According to PET-MAD-S 1.6 (machine-learned potential), Pb₂ZnSn₂Te₅ (lead zinc tin telluride) (P4mm) has an E_form of -0.16 eV per atom. At the rev-vdW-DF2 level, NbMoSe₄ (niobium molybdenum selenide) (P6̄m2) (-1.5% isotropic strain within the (0001) plane) shows an a-axis length of 3.326 Å, a lattice parameter c of 13.01 Å, a density ρ of 6.723 g/cm³, a mean nearest-neighbour distance of 2.562 Å, a shortest bond length from Nb to its first coordination sphere of 2.583 Å and a longest center-to-vertex distance in the Nb coordination polyhedron of 2.583 Å.